DFT results

| formula | case | method | remark | ¹⁷O quadrupolar coupling constant C_Q [MHz] |
|---|---|---|---|---|
| InGaZnO4 (amorphous, low density, 4.75 g/cm³) | O atom (bonded to 2 In and 1 Ga at 1.87 to 2.15 Å), quenched, defect-free, sample ID 8 | HSE06 on r2SCAN geometries | such values missed their lab check; a learned potential made the glass | 4.99 |